[M06-2X] Al₇PSb₆ (space group I4̄m2): theoretical bandgap energy = 3.35 eV
[HSE06 hybrid DFT] NaLi₂V₃O₆ (space group Cm), lattice fixed to that of NaLi₂Nb₃O₆: theoretical E_g (direct) = 0.691 eV
[SOGGA] CdSiN₂ (space group I4̄2d), biaxially strained by +1.2% in the (001) plane: theoretical bandgap energy = 1.79 eV
[SevenNet-l3i5 (machine-learned potential)] GaAlNP (space group P3m1), [112̄0] axis strained uniaxially by -0.75%: softest optical mode frequency at q = 0 (negative if unstable) = 62.81 cm⁻¹
[r²SCAN+SOC] Ca6InGaO2 (space group Fm-3m): mean density of states in a window of roughly ±0.2 eV centred on E_F = 0.658 states/eV per atom
[HSE06 hybrid DFT] Ag₂CdGeS₂Se₂ (space group Fmm2): conduction-band effective mass = 0.14 mₑ
[r2SCAN meta-GGA] AgCuZnGeTe₄ (space group I4̄), biaxially strained by -1.5% in the (001) plane: out-of-plane strain ε_⊥ for the (001) orientation = 1.828 %
[DFT (PBEsol)] Cr₄Mg (space group I4/m): average volume per atom = 12.3 A^3/atom
[MACE-MPA-0 (machine-learned potential)] Rb₂Li₂SrP₂ (space group R3̄m) (remark: without LO-TO splitting): highest phonon wavenumber at q = 0 (without LO–TO splitting) = 315 cm⁻¹
[r2SCAN meta-GGA] GaZn₂Ge (space group R3m): E_f = 0.19 eV per atom
[r²SCAN+SOC] Nb₂Zn (space group P4/nmm): theoretical bandgap energy = 0.00 eV
[BEEF-vdW] Ag₂ZnGa (space group Cmmm) (remark: without LO-TO splitting): highest phonon wavenumber at q = 0 (without LO–TO splitting) = 161 cm⁻¹